DFT results

When Zn at the Σ3(111)[11̄0] coherent twin boundary in fcc Rh (GB solute coverage = 1.33 atoms nm⁻²) is calculated with RPBE (remark: the same calculation in r2SCAN missed its lab check), the solute segregation energy from its most stable site in bulk Rh to the most favourable segregation site (negative for exothermic segregation) is -0.09 eV.